Calculated properties

## Lu5Ru4In intermetallic (P4/mmm), in the unit cell of Sc5Ru4In
PBEsol results
bulk modulus B0: 181 GPa